DFT results

Formula & Space group & Case & Method & Result \\
\hline
Co6Ga5Ge & Cmmm & - & DFT (PBEsol) & E$_{form}$ -0.30 eV atom⁻¹ \\
Cu2ZnO4 & R3m & neutral Cu vacancy (6-fold site), 28-atom cell & HSE06 hybrid DFT & DOS near E$_{F}$ (about ±0.4 eV) 0.272 states/eV per atom \\
thortveitite-type indium pyrosilicate & - & Co on the In site ($\mathrm{Co_{In}}$), 1 in every 6 substituted & r2SCAN meta-GGA & ΔE$_{sub}$ 2.62 eV \\
AlGaBaTe$_{4}$ & - & slab cut parallel to the (100) plane, approximately 8 Å thick, indexed in the unit cell of the ordered structure & HSEsol & conduction band minimum below the vacuum level 3.61 eV \\